Simulation summary

formula  symmetry  system  theory  remark  result  lab value
Co$_{3}$Fe  I4/mmm  neutral $\mathrm{V_{Fe}}$ defect, supercell of 32 atoms, under cobalt-rich conditions  r2SCAN  -  defect formation energy 1.96 eV  -
ClHNiO  R3m  -  HSE06  -  calculated band gap 4.40 eV  -
MgHf5Ir6  C2/m  Ru substituting for Ir (next to 6 Hf, 4 Ir and 2 Mg), 1 in 12  r2SCAN  -  density of states within about 0.4 eV of the Fermi level 0.487 states/eV per atom  -
Ge3N4  I41/amd  -  optPBE-vdW  -  calculated widest gap near the Fermi level 2.277 eV; calculated gap between filled and empty levels 2.277 eV  -
Zn3HgS2Se2  C2  -  PBEsol  -  hole mass (harmonic mean over directions) 0.238 m_e; shear modulus (Hill average) 26.30 GPa; Young's modulus (Hill average) 69.80 GPa; highest zone-centre vibration of the computed cell 310.7 cm⁻¹; energy of mixing from Hg2SSe and Zn2SSe in the I-42d structure 8.685 meV/atom; Poisson's ratio (Hill average) 0.327  -
Ag$_{4}$CoSc$_{5}$(110) surface  P4/mmm  slab thickness = 4.6 Å  HSE06  doubtful  net moment 0.01 μB per atom  -
Al (aluminum)  P4$_{1}$32  (001) surface plane, slab thickness = 5.2 Å  r2SCAN  -  work function 4.29 eV  Al (fcc, Fm-3m): work function 4.41 eV ((001) face)
PtTa(110) surface  Cmcm  slab thickness = 10.8 Å  r2SCAN  -  surface energy 2.21 J/m²  -
β-ZnP2  P21/c  Be substituting for P (site 1 of 4), 1 in 32  r2SCAN  doubtful  substitution energy 1.70 eV  -
Ag$_{2}$Co$_{3}$Cu$_{2}$(11-20) surface  R3m  slab thickness = 6.5 Å  r2SCAN  -  work function 4.26 eV  -
MoNb$_{2}$W  P4/mmm  -  PBEsol  -  density of states within about 0.2 eV of the Fermi level 0.574 states/eV per atom; mean Fermi velocity 7.626 10⁵ m/s; shear modulus (Hill average) 86.44 GPa; Young's modulus (Hill average) 231.6 GPa; elastic constant C11 407.1 GPa; elastic constant C12 159.1 GPa  -
PdSbSr(11-20) surface  P-6m2  slab thickness = 9.1 Å  PBEsol  -  work function 3.90 eV  -
SSe$_{4}$Sn$_{5}$(100) surface  I4/mmm  slab thickness = 4.2 Å  r2SCAN  -  ionization potential 5.01 eV  -
Ge$_{3}$Ti$_{2}$Zn  Amm2  -  PET-OMat-S (machine-learned potential)  without LO-TO splitting  top optical phonon 290 cm⁻¹  -
orthorhombic Ga2CuAsSe2(010) slab  Cmc21  6.8 Å thick  HSE06  -  surface energy 0.25 J/m²  -
Pd$_{3}$Se$_{2}$Tl$_{2}$  R-3m  $\mathrm{Te_{Se}}$ defect, substitution level 1/8  r2SCAN  -  density of states within about 0.4 eV of the Fermi level 0.506 states/eV per atom  -
Se$_{5}$Y$_{6}$Zn  C2/m  neutral $\mathrm{Zn_{i}}$ defect, supercell size: 36 atoms  r2SCAN  -  density of states within about 0.4 eV of the Fermi level 0.368 states/eV per atom  -
Sr$_{3}$Al$_{2}$O$_{6}$ (tristrontium aluminate)  I4/mmm  $\mathrm{P_{O}}$ defect (next to 2 Al), substitution level 1/24  HSE06  -  calculated widest gap near the Fermi level 1.973 eV; calculated gap between filled and empty levels 1.973 eV; net spin moment of the cell 1 μB; largest spin moment on one atom 0.440 μB  undoped Sr3Al2O6 (Pa-3): band gap 6.3 eV
AlAu$_{2}$  -  (001) surface slab, approximately 11 Å thick  PBEsol  doubtful  height between the outermost atoms 8.910 Å  -
MgCd2Te3  P21  neutral Te vacancy (site 3 of 3), 24-atom cell, from the pure elements  r2SCAN  -  defect formation energy 3.23 eV  -
Ge$_{2}$Si$_{3}$Sn$_{2}$  P1  $\mathrm{As_{Si}}$ defect (site 5 of 6), substitution level 1/12  PBEsol  doubtful  substitution energy 0.20 eV  -
NbSnTiZn  Pmmm  neutral $\mathrm{Sn_{Zn}}$ defect, supercell size: 32 atoms  HSE06  -  density of states within about 0.4 eV of the Fermi level 0.356 states/eV per atom  -
D019 WCo3  P63/mmc  Ir substituting for W, 1 in 6  PBEsol  -  density of states within about 0.4 eV of the Fermi level 1.012 states/eV per atom; spin polarisation near the Fermi level 1.15 %; net spin moment of the cell 7.116 μB; largest spin moment on one atom 0.491 μB  -
Ge$_{2}$Ni$_{3}$Zr  P6$_{3}$/mmc  neutral $\mathrm{Zr_{Ni}}$ defect (7-fold site), supercell size: 36 atoms  PBEsol  -  density of states within about 0.4 eV of the Fermi level 0.578 states/eV per atom  -
HfTiN2  C2/m  (100) surface, 9.3 Å film  LDA  -  work function 3.21 eV  -
Zr2NbMo3N6  P312  Sn substituting for Zr (site 1 of 2), 1 in 6  TPSS  -  density of states within about 0.4 eV of the Fermi level 0.384 states/eV per atom  -
AlTaTiW(110) surface  P4mm  slab thickness = 4.6 Å  LDA  -  density of states within about 0.2 eV of the Fermi level 1.257 states/eV per atom  -
S$_{10}$Sn$_{2}$Ti$_{2}$Zr  P3m1  $\mathrm{P_{S}}$ defect (site 6 of 10), substitution level 1/30  r²SCAN+rVV10  -  substitution energy 2.51 eV  -
Au$_{3}$Mn  -  (100) surface slab, approximately 8 Å thick  PBEsol  -  work function 4.89 eV  -
Ge$_{5}$Sn$_{3}$  Fmm2  $\mathrm{Si_{Ge}}$ defect (site 2 of 3), substitution level 1/20  r²SCAN+SOC  -  density of states within about 0.4 eV of the Fermi level 0.059 states/eV per atom  -
Al$_{2}$CuLaNi(100) surface  P4/nmm  slab thickness = 10.6 Å  rMS-RPBEl  doubtful: it includes the strain energy of another functional's geometry  surface energy 1.29 J/m²  -
CaMgSe$_{2}$  Amm2  -  PET-MAD-S 1.6 (machine-learned potential)  -  shear modulus (Hill average) 11.39 GPa; Young's modulus (Hill average) 31.50 GPa; highest zone-centre vibration of the computed cell 303.1 cm⁻¹; Poisson's ratio (Hill average) 0.383; longitudinal speed of sound in a polycrystal 4.284 km/s; transverse speed of sound in a polycrystal 1.865 km/s  -